DFT results

Compound, Space group, System, Functional, Remark, "Classical electron-capture energy barrier from the crossing of the configuration-coordinate curves, initial charge 0 [eV]", "non-radiative electron-capture barrier by Marcus theory, starting from charge state 0 [eV]", Hole capture barrier from Marcus theory (initial charge state -1) [eV]
wurtzite GaN, P63mc, "Cr on Ga's site, net spin 3 μB at charge 0 and 4 μB at charge -1", HSE, "such barriers missed their lab check, and real ones can be far lower", 0.09, 0.09, 1.89